Computed values

When CsCuC2 (space group P4/mmm, tetragonal) is calculated with MACE-MPA-0 (machine-learned potential), the formation energy is 0.20 eV per atom.
When HfW2N2 (space group Immm, orthorhombic) is calculated with DFT (LDA), the formation energy is -1.08 eV per atom.
When MgZn5CdTe7 (space group Cm, monoclinic) is calculated with DFT-PBEsol, the formation energy is -0.45 eV per atom.
When Cu2HgPbS2Se2 (space group Fmm2, orthorhombic) is calculated with DFT-r2SCAN, the formation energy is -0.29 eV per atom.
When Mg4IrRhGe2 (space group P-6m2, hexagonal) is calculated with r²SCAN-L, the formation energy is -0.47 eV per atom.
We ran DFT-HSE06 on Mg2PdNi (space group P4/mmm, tetragonal) and found that its formation energy is -0.50 eV per atom.
We ran AM05 on LiAgGa2S4 (space group I-42m, tetragonal) and found that its formation energy is -0.71 eV per atom.
When Al2BNP2 (space group Cm, monoclinic) is calculated with DFT-HSE06, the formation energy is -0.63 eV per atom.
When Ti5Cr (space group Cmmm) is calculated with DFT-HSE06, the formation energy is 0.19 eV per atom.
We ran TPSS on CuSiAsS (space group R3m) (remark: doubtful: it includes the strain energy of another functional's geometry) and found that its formation energy is -0.22 eV per atom.
We ran MACE-MPA-0 (machine-learned potential) on Ti2Cu2C (space group R-3m, rhombohedral) and found that its formation energy is -0.35 eV per atom.
When YPd2Ge2 (space group I4/mmm, tetragonal) is calculated with DFT-PBEsol, the formation energy is -0.86 eV per atom.